Simulation summary

Formula; Symmetry; Functional; Fermi-level density of states [per eV per atom]
Ca2Ir4PtB4; Fmmm, no. 69; r2SCAN; 0.084
Nd2MgGe2; P4/mbm, no. 127; r2SCAN; 0.33